Computed values

In3Al2GaN3As3 (Cm) | DFT (PBEsol) | formation energy -0.2 eV/atom
MgGeO3 (C2/m) | revPBE+D3(BJ) (remark: doubtful: it includes the strain energy of another functional's geometry) | formation energy -2.1 eV/atom; vs experiment: MgGeO3 (phase not stated): formation enthalpy -1208.3 kJ/mol (298 K)
La5YO9 (P3m1) | SevenNet-0 (machine-learned potential) | formation energy -3.5 eV/atom
V4C (Pm-3m) | DFT (PBE) | formation energy -0.1 eV/atom